DFT results

Calculations on Ag(C4H4N2)(NO2) (C2/c, no. 15) with r2SCAN+rVV10 yield a nearest neighbours (C–H) of 1.08 Å, a nearest neighbours (O–N) of 1.25 Å, a nearest neighbours (C–N) of 1.33 Å and a nearest neighbours (Ag–N) of 2.26 Å.

Calculations on LiSiH6I (P1, no. 1) with r2SCAN+rVV10 shifted to the HSE06 gap yield an onset of direct absorption at 1 per μm of 5.92 eV, a calculated onset above band gap of 0.07 eV, an onset of direct absorption at 10 per μm of 6.31 eV, a direct absorption at 589 nm of 0.00 per μm and an efficiency of an ideal solar cell 0.5 μm thick by direct absorption of 0.0 %.

With r2SCAN meta-GGA, we obtain for MgIr4Zn2Sn (P4/mmm, no. 123) a mean Bader basin volume (Mg) of 4.7 Å³, a mean Bader basin volume (Ir) of 19.8 Å³, a mean Bader basin volume (Zn) of 10.1 Å³ and a mean Bader basin volume (Sn) of 12.9 Å³.

With HSE06 hybrid DFT, we obtain for TlSbCl6 (C2/c) a calculated least direct gap of 3.48 eV, a calculated band gap with spin-orbit coupling of 3.41 eV and a calculated least direct gap with spin-orbit coupling of 3.48 eV.